## Zr4GaC3 in P63/mmc, isolated Sb solute atom
DFT-r2SCAN results
enthalpy of dissolution per Sb atom: -1.92 eV
Sb solution enthalpy at saturation: -0.83 eV
ΔV per Sb atom: 4.1 Å3